Crystal & Case & Theory & Result \\
\hline
theta-Al2O3 & nitrogen at the oxygen position neighboring fluorine at the oxygen position, charge +1, spin 1/2, on the O site with 3 Al at a mean 1.83 Å and the O site with 3 Al at a mean 1.79 Å, about C1 symmetry, nucleus: Al with 3 O at 1.75 to 1.79 Å and 1 N at 1.83 Å, 1.83 Å from the atom with the most spin & DD-PBE0 on HSE06 geometries & ²⁷Al quadrupolar coupling constant 5.25 MHz; N↑ − N↓ in the atom's Voronoi cell 0.004 electrons \\
AlN & technetium at the aluminum position, charge -1, spin 5/2, about C3v symmetry, nucleus: Al with 4 N at 1.84 to 1.91 Å, 3.12 Å from the atom with the most spin, mean of 6 alike & HSE06 & ²⁷Al quadrupolar coupling constant -4.36 MHz; asymmetry parameter of the electric-field-gradient (EFG) tensor 0.43; N↑ − N↓ in the atom's Voronoi cell 0.031 electrons; s-projected spin magnetization within the atom's PAW sphere 0.002 electrons; p-projected spin magnetization within the atom's PAW sphere 0.004 electrons; atomic d spin population ρd (PAW sphere) 0.006 electrons \\